Simulation summary

C10H7F2N3O [P-1, #2], at 1 GPa by HSE06+D3 => calculated bandgap 4.2 eV
Y3CoZn2 [P4/mmm, #123] by PBEsol+SOC => largest atomic spin magnetic moment 0.908 Bohr magnetons, maximum on-site orbital magnetic moment (absolute value) 0.067 Bohr magnetons